LaSiP3 in P21/c, (010) surface, ending in P over La, from the bulk band edges; DFT-HSE06; IP: 4.08 eV